DFT results

| Crystal | Symmetry | Theory | Result |
|---|---|---|---|
| CrWAsO | P4/nmm | r2SCAN | theoretical band gap 0.0 eV |
| molybdenum silicide (MoSi) | Pnma | r2SCAN | shear modulus 137 GPa; Young's modulus 343 GPa; Poisson ratio 0.25; density 7.36 g/cm³; hydrostatic bulk modulus 229 GPa; universal anisotropy index 0.20 |
| K2LiAgCl4 | Imma | r²SCAN+rVV10 | electron density of states mass 0.43 m_e; effective density of conduction states at 300 K 7.1e+18 per cm³; distance to the next conduction band 1.49 eV; hole mass 3.9 m_e; hole density of states mass 5.5 m_e; effective density of valence states at 300 K 3.2e+20 per cm³ |
| SrAg2Se2 | P-3m1 | r²SCAN+rVV10 shifted to the HSE06 gap | refractive index at long wavelengths 2.60; electronic permittivity 6.74; refractive index at 589 nm 2.80; birefringence at long wavelengths 0.029; birefringence at 589 nm 0.062; onset of direct absorption at 1 per μm 1.55 eV |